First-principles data

Crystal, Symmetry, Case, Functional, Remark, Result
InGaZnO4, "P2/m, #10", "Zn vacancy, Ga and Zn ordered in rows, charge -1, spin 1/2, about Cs symmetry, nucleus: In with 6 O at 2.13 to 2.21 Å, 2.2 Å from the atom with the most spin", PBEsol on HSE06 geometries, this charge is never the stable one, e²Qq/h of ¹¹⁵In 148 MHz; Voronoi atomic spin population ρ -0.004 electrons
bixbyite In2O3, Ia-3, "Na on In's site, charge -1, spin 1/2, on the In site with 6 O at a mean 2.18 Å, about C1 symmetry, nucleus: In with 6 O at 2.13 to 2.25 Å, 2.22 Å from the atom with the most spin", HSE06, this charge is never the stable one, e²Qq/h of ¹¹⁵In 190 MHz; η 0.77; Voronoi atomic spin population ρ -0.007 electrons; Ns↑ − Ns↓ in the atom's PAW sphere -0.003 electrons; l = 1 component of the spin population in the atom's PAW sphere -0.006 electrons; d-projected spin magnetization within the atom's PAW sphere -0.001 electrons